Calculations on Ge₂Si in Pmn2₁, no. 31 with HSE06 hybrid DFT yield a theoretical minimum vertical band gap of 1.146 eV.
Calculations on the (101̄0) surface of Li₂HfF₆ (lithium hafnium fluoride) in P3̄1m, no. 162 (slab thickness = 4.3 Å) with DFT (PBEsol) (remark: doubtful) yield a theoretical minimum vertical band gap of 7.503 eV.